First-principles data

harmonic transition-state theory on r2SCAN+rVV10//rev-vdW-DF2 predicts that the surface reaction CH2CHCH2_ads → CH2CCH2_ads + H_ads on single-crystal Pt(111) (remark: the same calculation in rev-vdW-DF2 missed its lab check on barriers) has a log10(k_f/s⁻¹) at 200 °C of 7.3, a log10(k_f/s⁻¹) at 300 °C of 8.3, a log10(k_f/s⁻¹) at 400 °C of 9.1 and a log10 of the backward rate constant in site⁻¹ s⁻¹ at 300 °C and unit coverages of 7.2.